First-principles data

InGaZnO4 (amorphous, low density, 5.24 g/cm³), Zn atom (bonded to 4 O at 1.90 to 2.28 Å), defect-free quenched configuration #7; r2SCAN (remark: such values missed their lab check; a learned potential made the glass); ⁶⁷Zn quadrupolar coupling constant C_Q 29.4 MHz; electric field gradient asymmetry parameter 0.47